Au3Mg4Ru in #123 by PET-OMat-S (machine-learned potential) -> C44 51.36 GPa, Poisson's ratio from the Hill-averaged bulk and shear moduli 0.337, aggregate compressional wave velocity VP 3.650 km/s, polycrystalline shear wave velocity 1.811 km/s, ΘD (elastic) 233.9 K